{"formula": "LaScSi", "sg": "I4/mmm", "xc": "r²SCAN+rVV10", "frequency of ⁴⁵Sc's highest NQR line [MHz]": 2.28}
{"formula": "ScPtGa", "sg": "Pnma", "xc": "r²SCAN+rVV10", "frequency of ⁴⁵Sc's highest NQR line [MHz]": 0.89}